First-principles data

GGA-PBEsol gives BaCaTe₂ (space group #123) (lattice fixed to that of BaSrTe₂) a shear modulus (VRH average) of 18.09 GPa, a Hill-averaged Young's modulus of 44.64 GPa, an elastic modulus C11 of 50.86 GPa, an elastic modulus C12 of 24.03 GPa and an elastic modulus C13 of 9.06 GPa.
SevenNet-l3i5 (machine-learned potential) predicts that Hf2Pt6B (space group Fm-3m) has an elastic modulus C11 of 271.6 GPa, an elastic modulus C12 of 196.6 GPa and an elastic modulus C44 of -35.30 GPa.